DFT results

Zinc replacing platinum (Zn(Pt)) in fluorite-type Sn2Pt (on 1 of 8 sublattice sites) was studied in vdW-DF-C09 (remark: doubtful), where its DOS within ~0.4 eV of EF equals 0.406 states/eV per atom.
Copper replacing nickel (Cu(Ni)) in Ni2PdGe4 in R-3m, no. 166 (on 1 of 8 sublattice sites) was studied in DFT-PBEsol, where its DOS within ~0.4 eV of EF equals 0.360 states/eV per atom.
Within DFT-PBEsol, a neutral missing iridium atom (v(Ir)) in IrRuCaSi2 in I-4m2, no. 119 (25-atom simulation cell) is found to have a DOS within ~0.4 eV of EF of 0.491 states/eV per atom.
Within DFT-PBEsol, rubidium replacing sodium (Rb(Na)) in RuNa2F6 in P-31m, no. 162 (on 1 of 6 sublattice sites) is found to have a DOS within ~0.4 eV of EF of 0.444 states/eV per atom, a spin polarization near the Fermi level of -99.43 %, a total magnetization of the cell of 6 μ_B and a largest single-site spin moment (m_max) of 1.248 μ_B.